Calculated properties

trigonal Ag$_{2}$CaSrAsP (P3m1), 1 + 1 superlattice by DFT-PBEsol → Hill shear modulus 35.80 GPa, E$_{Hill}$ 90.02 GPa, Γ-point frequency of the computational cell's topmost phonon branch 234.4 1/cm, Poisson's ratio (Voigt–Reuss–Hill average) 0.257, longitudinal sound velocity v$_{l}$ (polycrystalline) 4.417 km s⁻¹, polycrystalline shear wave velocity 2.525 km s⁻¹